Q: What does DFT (r2SCAN) give for an O atom (bonded to 2 Ga and 1 Zn; 3.16 Å from the defect) at interstitial H (charge -1; as H on metal; nearest metals Ga at 1.7 Å, Zn at 1.7 Å, Ga at 3.0 Å, Ga at 3.1 Å and Ga at 3.2 Å) in gallium zinc oxide (amorphous, 5 Ga per 1 Zn) (remark: not checked against measurements; a learned potential made the glass; usually not the lowest form at this charge; includes a lasting rearrangement of the glass; without the cell's charged background, about 0.2 eV higher per unit of positive charge; with the core hole its sign may differ)?
A: The O 1s XPS binding energy shift (initial-state approximation) referenced to the mean of all O sites in the defect-free film is -0.10 eV and the change in the atom's initial-state O 1s binding energy on introducing the defect is -0.19 eV.

Task: estimate the DFT (r2SCAN) result for an O atom (bonded to 3 Ga; 3.57 Å from the defect) at interstitial H (charge -1; as a hydroxyl; nearest metals Zn at 2.4 Å, Zn at 2.5 Å, Ga at 2.6 Å, Zn at 2.7 Å and Ga at 2.9 Å) in gallium zinc oxide (amorphous, 1 Ga per 1 Zn) (remark: not checked against measurements; a learned potential made the glass; metals trap two of the electrons; without the cell's charged background, about 0.2 eV higher per unit of positive charge; with the core hole its sign may differ).
Answer: O 1s XPS binding energy shift (initial-state approximation) referenced to the mean of all O sites in the defect-free film 0.33 eV and change in the atom's initial-state O 1s binding energy on introducing the defect 0.09 eV

Q: What does DFT (r2SCAN) give for an O atom (bonded to 1 In and 2 Ga; 2.92 Å from the defect) at interstitial H (charge +1; as a hydroxyl; nearest metals In at 2.5 Å, In at 2.6 Å, In at 2.7 Å, Ga at 2.8 Å and Ga at 2.8 Å) in indium gallium oxide (amorphous, 1 In per 1 Ga) (remark: not checked against measurements; a learned potential made the glass; includes a lasting rearrangement of the glass; without the cell's charged background, about 0.2 eV higher per unit of positive charge; with the core hole its sign may differ)?
A: The O 1s XPS binding energy shift (initial-state approximation) referenced to the mean of all O sites in the defect-free film is 0.05 eV and the change in the atom's initial-state O 1s binding energy on introducing the defect is 0.03 eV.

Q: What does DFT (r2SCAN) give for an O atom (bonded to 3 In and 1 Zn; 3.32 Å from the defect) at interstitial H (charge +1; as a hydroxyl; nearest metals In at 2.6 Å, In at 2.6 Å, In at 2.6 Å, In at 2.7 Å and Zn at 2.8 Å) in indium zinc oxide (amorphous, 2 In per 1 Zn) (remark: not checked against measurements; a learned potential made the glass; includes a lasting rearrangement of the glass; without the cell's charged background, about 0.2 eV higher per unit of positive charge; with the core hole its sign may differ)?
A: The O 1s XPS binding energy shift (initial-state approximation) referenced to the mean of all O sites in the defect-free film is 0.25 eV and the change in the atom's initial-state O 1s binding energy on introducing the defect is -0.01 eV.

Task: estimate the DFT (r2SCAN) result for an O atom (bonded to 2 In and 1 Ga; 3.93 Å from the defect) at interstitial H (charge +1; as a hydroxyl; nearest metals Zn at 2.4 Å, Zn at 2.5 Å, Zn at 2.7 Å, Zn at 2.8 Å and Ga at 3.1 Å) in amorphous In-Ga-Zn oxide (In:Ga:Zn = 3:1:2) (remark: not checked against measurements; a learned potential made the glass; without the cell's charged background, about 0.2 eV higher per unit of positive charge; with the core hole its sign may differ).
Answer: O 1s XPS binding energy shift (initial-state approximation) referenced to the mean of all O sites in the defect-free film -0.23 eV and change in the atom's initial-state O 1s binding energy on introducing the defect 0.06 eV

Task: estimate the DFT (r2SCAN) result for an O atom (bonded to 2 In and 1 Ga; to 2 In and 2 Ga without the defect; 3.47 Å from the defect) at interstitial H (charge +1; as a hydroxyl; nearest metals Ga at 2.4 Å, Ga at 2.5 Å, In at 2.6 Å, Ga at 2.9 Å and In at 3.3 Å) in indium gallium oxide (amorphous, 1 In per 2 Ga) (remark: not checked against measurements; a learned potential made the glass; includes a lasting rearrangement of the glass; without the cell's charged background, about 0.2 eV higher per unit of positive charge; with the core hole its sign may differ).
Answer: O 1s XPS binding energy shift (initial-state approximation) referenced to the mean of all O sites in the defect-free film -0.84 eV and change in the atom's initial-state O 1s binding energy on introducing the defect -0.80 eV

Task: estimate the DFT (r2SCAN) result for an O atom (bonded to 2 In and 2 Ga; 2.14 Å from the defect) at an O vacancy (charge +2; the missing O was bonded to 1 In, 1 Ga and 2 Zn; nearest metals Ga at 1.9 Å, Zn at 2.3 Å, Zn at 2.3 Å, In at 2.8 Å and Zn at 3.4 Å) in amorphous In-Ga-Zn oxide (In:Ga:Zn = 1:3:2) (remark: not checked against measurements; a learned potential made the glass; without the cell's charged background, about 0.2 eV higher per unit of positive charge; with the core hole its sign may differ).
Answer: O 1s XPS binding energy shift (initial-state approximation) referenced to the mean of all O sites in the defect-free film 0.48 eV and change in the atom's initial-state O 1s binding energy on introducing the defect 0.07 eV

Q: What does DFT (r2SCAN) give for an O atom (bonded to 2 In and 1 Ga; 3.09 Å from the defect) at an O vacancy (charge +2; the missing O was bonded to 1 In, 1 Ga and 1 Zn; nearest metals Zn at 2.7 Å, Zn at 2.7 Å, Ga at 2.8 Å, In at 3.1 Å and Ga at 3.6 Å) in amorphous In-Ga-Zn-O (In:Ga:Zn = 2:1:2) (remark: not checked against measurements; a learned potential made the glass; includes a lasting rearrangement of the glass; without the cell's charged background, about 0.2 eV higher per unit of positive charge; with the core hole its sign may differ)?
A: The O 1s XPS binding energy shift (initial-state approximation) referenced to the mean of all O sites in the defect-free film is 0.25 eV and the change in the atom's initial-state O 1s binding energy on introducing the defect is -0.27 eV.

Task: estimate the DFT (r2SCAN) result for an O atom (bonded to 2 In and 2 Ga; 3.03 Å from the defect) at an O vacancy holding two H (charge +2; as one H on metal and a hydroxyl; the missing O was bonded to 1 In, 1 Ga and 1 Zn; nearest metals Zn at 1.9 Å, Ga at 1.9 Å, In at 2.3 Å, Ga at 3.3 Å and In at 3.7 Å) in amorphous In-Ga-Zn oxide (In:Ga:Zn = 3:2:1) (remark: not checked against measurements; a learned potential made the glass; without the cell's charged background, about 0.2 eV higher per unit of positive charge; with the core hole its sign may differ).
Answer: O 1s XPS binding energy shift (initial-state approximation) referenced to the mean of all O sites in the defect-free film 0.53 eV and change in the atom's initial-state O 1s binding energy on introducing the defect 0.15 eV

Q: What does DFT (r2SCAN) give for an O atom (bonded to 2 Ga and 2 Zn; to 1 Ga and 2 Zn without the defect; 2.54 Å from the defect) at interstitial H (charge -1; as H on metal; nearest metals Ga at 1.6 Å, Zn at 2.5 Å, Zn at 3.0 Å, Zn at 3.1 Å and Zn at 3.2 Å) in gallium zinc oxide (amorphous, 2 Ga per 1 Zn) (remark: not checked against measurements; a learned potential made the glass; usually not the lowest form at this charge; without the cell's charged background, about 0.2 eV higher per unit of positive charge; with the core hole its sign may differ)?
A: The O 1s XPS binding energy shift (initial-state approximation) referenced to the mean of all O sites in the defect-free film is -0.31 eV and the change in the atom's initial-state O 1s binding energy on introducing the defect is 0.22 eV.

Task: estimate the DFT (r2SCAN) result for an O atom (bonded to 3 In and 1 Zn; 1.74 Å from the defect) at an O vacancy holding two H (charge +2; as one H on metal and a hydroxyl; the missing O was bonded to 2 In and 2 Zn; nearest metals In at 2.1 Å, In at 2.2 Å, Zn at 2.6 Å, Zn at 3.1 Å and Zn at 3.2 Å) in amorphous In-Ga-Zn-O (In:Ga:Zn = 2:1:3) (remark: not checked against measurements; a learned potential made the glass; without the cell's charged background, about 0.2 eV higher per unit of positive charge; with the core hole its sign may differ).
Answer: O 1s XPS binding energy shift (initial-state approximation) referenced to the mean of all O sites in the defect-free film -0.03 eV and change in the atom's initial-state O 1s binding energy on introducing the defect 0.14 eV

Q: What does DFT (r2SCAN) give for an O atom (bonded to 1 Ga and 3 Zn; 3.24 Å from the defect) at an O vacancy (charge 0; the missing O was bonded to 4 Zn; nearest metals Zn at 1.6 Å, Zn at 1.7 Å, Zn at 1.8 Å, Zn at 1.8 Å and Ga at 3.5 Å) in amorphous In-Ga-Zn-O (In:Ga:Zn = 1:1:4) (remark: not checked against measurements; a learned potential made the glass; with the core hole its sign may differ)?
A: The O 1s XPS binding energy shift (initial-state approximation) referenced to the mean of all O sites in the defect-free film is -0.01 eV and the change in the atom's initial-state O 1s binding energy on introducing the defect is -0.01 eV.